First-principles data

| Compound | Case | Functional | Remark | Lattice constant c [Å] |
|---|---|---|---|---|
| wurtzite GaN with Ca on 33.3% of the cation sites and Nb on 16.7% of the cation sites | stress-free, one quasi-random Ga24Ca16Nb8N48 cell | DFT (LDA) | not checked against measurements | 5.212 |